Simulation summary

We ran r²SCAN+rVV10 on a (10-11)-oriented surface of AgBi3 (space group R-3m) and found that its workfunction is 4.13 eV.

When the (11-21) surface of GaP (space group P63/mmc) is calculated with DFT-r2SCAN, the workfunction is 5.03 eV. Measurements on GaP (F-43m) find a work function of 4.8 eV.